First-principles data

amorphous oxide with a metal composition of In:Ga:Zn = 2:2:1, O atom (of a hydroxyl; neighbours Zn at 2.09 Å (which has 4 O), In at 2.16 Å (6 O), Zn at 2.18 Å (6 O); H at 0.977 Å; 0.98 Å from the defect) at interstitial H (charge +1; as a hydroxyl; nearest metals Zn at 2.4 Å, Zn at 2.6 Å, In at 2.7 Å, In at 2.7 Å and In at 2.8 Å)
functional: r2SCAN ΔSCF
remark: a learned potential made the glass; without the cell's charged background, about 0.2 eV higher per unit of positive charge
ΔE_B(O 1s) with respect to the pristine-film O average: 1.58 eV